Calculated properties

We ran PBE+D3(BJ) on monoclinic MgCdCl4 (space group C2/m, No. 12) and found that its Mg–neighbour distance averaged over the 6 closest atoms is 2.523 Å.